SrAuAs (space group P63/mmc) | RPBE | cell volume per atom 26.5 Å3/atom